DFT results

When Zr3GeO (#63) is calculated with LDA (remark: doubtful: it includes the strain energy of another functional's geometry), the ΔEf is -1.72 eV per atom.